Calculated properties

substitutional silicon (Si_Al) near the interface in an amorphous Al<sub>2</sub>O<sub>3</sub>-on-SiO<sub>2</sub> stack, both layers amorphous, a-Al<sub>2</sub>O<sub>3</sub> side, 0.1 Å from interface 2, site with 4 O nearest neighbors by HSE06 (remark: one site in one model; this method missed its lab check) → isotropic Al-27 hyperfine coupling constant of the atom with the largest spin density, charge state 0 594.7 MHz
single O vacancy in the near-interface region of an amorphous Al<sub>2</sub>O<sub>3</sub>/(-201)-oriented β-Ga<sub>2</sub>O<sub>3</sub> structure, a-Al<sub>2</sub>O<sub>3</sub> side, 3.1 Å from interface 1, site with 3 Al nearest neighbors by HSE06 (remark: one site in one model; this method missed its lab check) → isotropic Al-27 hyperfine coupling constant of the atom with the largest spin density, charge state +1 369.7 MHz